In-Ga-Zn oxide (amorphous, 2:2:1 metal atomic ratio), O atom (bonded to 1 In, 1 Ga and 2 Zn at 1.89 to 2.33 Å), defect-free quenched configuration #2
functional: r2SCAN with semicore states
remark: such values missed their lab check; a learned potential made the glass
¹⁷O QCC (C_Q): 1.82 MHz

In-Ga-Zn oxide (amorphous, 4:2:3 metal atomic ratio), O atom (bonded to 2 In and 2 Zn; 3.72 Å from the defect) at interstitial H (charge -1; as a hydroxyl; nearest metals Zn at 2.6 Å, In at 2.6 Å, In at 2.7 Å, Ga at 2.8 Å and Ga at 3.1 Å)
functional: r²SCAN
remark: such values missed their lab check; a learned potential made the glass; it may ionize in a larger cell; metals trap two of the electrons, and in HSE06 such forms are almost never as stable as charge +1; the sign means little, as η is near 1
¹⁷O QCC (C_Q): 2.53 MHz
asymmetry η_Q of the quadrupole coupling tensor: 0.91

a-In-Zn-O (cation ratio In:Zn = 1:3), O atom (bonded to 1 In and 3 Zn; 3.57 Å from the defect) at interstitial H (charge -1; as a hydroxyl; nearest metals Zn at 2.3 Å, Zn at 2.4 Å, Zn at 2.5 Å, Zn at 2.7 Å and Zn at 2.9 Å)
functional: r²SCAN
remark: such values missed their lab check; a learned potential made the glass; it may ionize in a larger cell; metals trap two of the electrons, and in HSE06 such forms are almost never as stable as charge +1; includes a lasting rearrangement of the glass
¹⁷O QCC (C_Q): -2.82 MHz
asymmetry η_Q of the quadrupole coupling tensor: 0.66

InGaZnO4 (amorphous, low density, 5.24 g/cm³), O atom (bonded to 2 Ga and 1 Zn; 3.46 Å from the defect) at an O vacancy holding one H (charge +1; as H on metal; the missing O was bonded to 1 In and 2 Zn; nearest metals Zn at 1.8 Å, In at 2.2 Å, Zn at 2.9 Å, Ga at 3.1 Å and Ga at 3.2 Å)
functional: r²SCAN
remark: such values missed their lab check; a learned potential made the glass
¹⁷O QCC (C_Q): 6.08 MHz
asymmetry η_Q of the quadrupole coupling tensor: 0.29